Formula, Symmetry, Theory, Computed GLLB-SC direct–fundamental gap difference [eV]
orthorhombic TeSe2, Ama2, GLLB-SC, 0.28
hexagonal BaAgAs, P6_3/mmc, GLLB-SC, 0.00
K3Ag3As2, R-3m, GLLB-SC, 0.00
orthorhombic PbO, -, GLLB-SC, 0.24
Si6B7P7H36, C2, GLLB-SC, 0.01
tetragonal ordered Cs0.8Rb0.2Au, I4/m, GLLB-SC, 0.00
orthorhombic ordered Hg0.5Zn0.5S, Pna2_1, GLLB-SC, 0.00